Simulation summary

According to GGA-PBE, a sheet of TiSSe (-1.2% biaxial strain in its plane) (remark: doubtful) has a work function of 5.47 eV.
At the LDA level, YScGaN$_3$ [P3m1, #156] (remark: doubtful: it includes the strain energy of another functional's geometry) shows a formation energy of -1.48 eV per atom.
According to PW91, TiNb$_4$C$_2$N$_3$ [R-3m, #166] (at 5 GPa) (remark: doubtful) has a density of states within about 0.2 eV of the Fermi level of 0.391 states/eV per atom.
According to rigid-ion Morse (force field), MgZnSnO$_4$ [Imma, #74] (+1.6% biaxial strain in the (001) plane) has a volume of 11.4 Å³ per atom.
According to GGA-PBE, a sheet of GeSb2STe3 (+3% uniaxial strain in its plane, at right angles to a shortest lattice vector, other dimensions held) has a computed smallest direct gap of 0.469 eV.
At the PET-OMat-S (machine-learned potential) level, Y2GaAlN4 [P3m1] (at 3 GPa) (remark: without LO-TO splitting) shows a highest zone-center phonon frequency of 757 cm⁻¹.
At the GGA-PBEsol level, lithium indium oxide [I4$_1$/amd, #141] (at 5 GPa) (remark: without LO-TO splitting) shows a highest zone-center phonon frequency of 561 cm⁻¹.
According to GGA-PBE, Cd$_2$SeTe [P3m1, #156] (-1.5% biaxial strain in the (0001) plane) has an energy relative to the unstrained cell of 3.563 meV/atom and a mean in-plane stress, positive in tension of -1.104 GPa.
According to GGA-PBEsol, Ca$_2$SbF [P4/mmm, #123] has a shear modulus (Hill average) of 34.10 GPa, a Young's modulus (Hill average) of 83.04 GPa, an elastic constant C11 of 94.55 GPa, an elastic constant C12 of 41.32 GPa, an elastic constant C13 of 18.06 GPa and an elastic constant C33 of 98.45 GPa.
According to GGA-PBE, TiTa$_2$NbN$_4$ [R3m, #160] (at 4 GPa) has a volume of 10.4 Å³ per atom.
At the GGA-PBEsol level, CSi$_7$ [Pmm2, #25] shows an elastic Debye temperature of 661.4 K.
According to optB88-vdW, rock-salt HfC [Fm-3m] has a volume of 12.6 Å³ per atom.
According to PBE+D4, B1 lanthanum arsenide (-0.5% biaxial strain in the (110) plane) has an energy relative to the unstrained cell of 0.648 meV/atom and a mean in-plane stress, positive in tension of -0.706 GPa.
According to MACE-MPA-0 (machine-learned potential), GeSSe [I2$_1$2$_1$2$_1$, #24] has a formation energy of -0.29 eV per atom.
According to PET-OMat-S (machine-learned potential), GaSbN$_2$ [P3m1, #156] (at 0.5 GPa) (remark: without LO-TO splitting) has a highest zone-center phonon frequency of 622 cm⁻¹.
At the GGA-PBE level, HfCrCN [P3m1] shows a density of states within about 0.2 eV of the Fermi level of 0.423 states/eV per atom and a mean Fermi velocity of 3.019 10⁵ m/s.